PBE gives Si₂CGe (space group P-4m2, #115) (ε = -3% along [100], all other strain components zero) a density of electronic states g(E) within roughly 0.2 eV on either side of the Fermi level of 0.184 states/eV per atom and a longitudinal stress in uniaxial tension (+) or compression (−) of -3.635 GPa.